We ran ωB97M-V/SMD//B3LYP-D4 with no outer waters and a literature proton hydration energy on the aqueous hydrolysis step [GeF₂(OH)₃]⁻ + H₂O → [GeF₂(OH)₄]²⁻ + H⁺ (remark: this method missed its lab check; the method's mean absolute error on like measurements is 4.1 log units) and found that its pKa at 25 °C is 16.5 and its standard Gibbs energy of reaction at 25 °C is 94.3 kJ/mol.
We ran r²SCAN-D4/SMD//B3LYP-D4 with 12 explicit outer waters on the ionization equilibrium [Ru(SO₄)(H₂O)₅]⁺ ⇌ H⁺ + [Ru(SO₄)(OH)(H₂O)₄] in aqueous media (ligand, in any protonation state: sulfate) (remark: the same calculation in ωB97M-V/SMD missed its lab check; the method's mean absolute error on like measurements is 2.6 log units; a structure keeps a stray imaginary mode) and found that its pKa at 25 °C is 1.6.
We ran ωB97M-V/SMD//B3LYP-D4 with 12 explicit outer waters plus a DLPNO-CCSD(T) correction found without them on the aqueous equilibrium [VO(OH)3] ⇌ [VO2(OH)2]⁻ + H⁺ (remark: the same calculation in ωB97M-V/SMD missed its lab check; the method's mean absolute error on like measurements is 1.9 log units; a large T1 diagnostic) and found that its pKa at 25 °C is -0.9.
When the acid dissociation [As(OH)₃] ⇌ [AsO(OH)₂]⁻ + H⁺ in water is calculated with ωB97M-V/C-PCM//B3LYP-D4 with no outer waters and a literature proton hydration energy (remark: the same calculation in ωB97M-V/SMD missed its lab check), the pKa at 25 °C is 13.9.
We ran ωB97M-V/SMD//B3LYP-D4 with 12 explicit outer waters on the acid dissociation C₁₀H₁₅N₂O₈⁻ ⇌ C₁₀H₁₄N₂O₈²⁻ + H⁺ in aqueous solution (ligand, in any protonation state: ethylenediaminetetraacetate) (remark: the method's mean absolute error on like measurements is 1.1 log units) and found that its pKa at 25 °C is 4.0 and its standard Gibbs energy of reaction at 25 °C is 22.7 kJ/mol.
We ran PBE0-D3(BJ)/SMD//B3LYP-D4 with 12 explicit outer waters on the acid dissociation [Co(C₄H₄O₆)(H₂O)₃] ⇌ [Co(C₄H₃O₆)(H₂O)₃]⁻ + H⁺ in water (ligand, in any protonation state: L-tartrate) (remark: the same calculation in ωB97M-V/SMD missed its lab check; the method's mean absolute error on like measurements is 2.2 log units) and found that its pKa at 25 °C is 7.7.
When the conversion of [MoO₂(H₃SiO₄)₂(H₂O)₂] to [MoO₂(H₃SiO₄)₂(OH)]⁻ in water by H⁺ dissociation coupled with H₂O elimination (ligand, in any protonation state: silicate) is calculated with LC-ωPBE-D3(BJ)/SMD//B3LYP-D4 with no outer waters and a literature proton hydration energy (remark: the same calculation in ωB97M-V/SMD missed its lab check; the method's mean absolute error on like measurements is 4.1 log units), the pKa at 25 °C is 3.7.
When the loss of H⁺ from C₃H₇NO₂ to give C₃H₆NO₂⁻ in water (ligand, in any protonation state: L-alaninate) is calculated with r²SCAN-D4/SMD//B3LYP-D4 with no outer waters and a literature proton hydration energy (remark: the same calculation in ωB97M-V/SMD missed its lab check; the method's mean absolute error on like measurements is 3.4 log units), the pKa at 25 °C is 11.8.
We ran DLPNO-CCSD(T)/CBS//B3LYP-D4 plus ωB97M-V/SMD solvation with no outer waters and a literature proton hydration energy on the aqueous equilibrium [VO2(H3PO4)(H2O)3]⁺ ⇌ [VO2(H2PO4)(H2O)3] + H⁺ (ligand, in any protonation state: phosphate) (remark: the same calculation in ωB97M-V/SMD missed its lab check; the method's mean absolute error on like measurements is 4.4 log units) and found that its pKa at 25 °C is -4.6.
When the aqueous equilibrium C2H3O2S⁻ ⇌ C2H2O2S²⁻ + H⁺ (ligand, in any protonation state: thioglycolate) is calculated with r²SCAN-D4/SMD//B3LYP-D4 with no outer waters and a literature proton hydration energy (remark: the same calculation in ωB97M-V/SMD missed its lab check; the method's mean absolute error on like measurements is 3.4 log units), the pKa at 25 °C is 20.5.
We ran r²SCAN-D4/SMD//B3LYP-D4 with 12 explicit outer waters on the aqueous equilibrium [MoO2(OH)(H2O)3]⁺ ⇌ [MoO2(OH)2(H2O)] + H2O + H⁺ (remark: the same calculation in ωB97M-V/SMD missed its lab check; the method's mean absolute error on like measurements is 2.6 log units) and found that its pKa at 25 °C is 2.1.
We ran r²SCAN-D4/SMD//B3LYP-D4 with 12 explicit outer waters on the aqueous-phase conversion of [NbOF(OH)₃(H₂O)]⁻ to [NbOF(OH)₄]²⁻ with release of H⁺ (remark: the same calculation in ωB97M-V/SMD missed its lab check; the method's mean absolute error on like measurements is 2.6 log units) and found that its pKa at 25 °C is 4.6.